| formula | symmetry | case | theory | remark | me* [m0] |
|---|---|---|---|---|---|
| ordered Sn0.5Ge0.5O2 | Pnc2 | - | LAK | - | 0.21 |
| PTaF8 | Cmmm | - | PBE+D3(BJ) | doubtful | 6.91 |
| yttrium orthoniobate | P-4m2 | - | DFT-r2SCAN | doubtful | 0.69 |
| Mg2ScGa3O8 | Cm | +1.5% (001) biaxial strain | DFT-r2SCAN | - | 0.31 |
| Tl2InSbS4 | P-42m | - | DFT-r2SCAN | doubtful | 0.44 |
| ordered Ge0.5Si0.5O2 | P-3m1 | - | DFT-PBE | - | 0.47 |
| LiAgTa2O6 | R3 | - | DFT-PBE | - | 0.99 |
| Li3SI | R3 | - | r²SCAN+D4 | - | 0.35 |